| Formula | Case | Theory | Remark | Enthalpy of mixing from the two-dimensional end members TiSSe and TiSTe of the same structure type [meV/atom] |
|---|---|---|---|---|
| ordered TiSTe₀.₇₅Se₀.₂₅ | 2D sheet | DFT (PBEsol) | doubtful: the cell and its end members may not have kept one structure | -1.786 |